{"formula": "BiPtAlO6", "sg": "P-31c, trigonal", "case": "T = 600 K", "xc": "DFT-r2SCAN", "phonon thermal conductivity along the a axis [W/(m·K)]": 8.6, "lattice contribution to the b-axis thermal conductivity [W/(m·K)]": 8.6, "c-axis phonon thermal conductivity kph [W/(m·K)]": 8.1}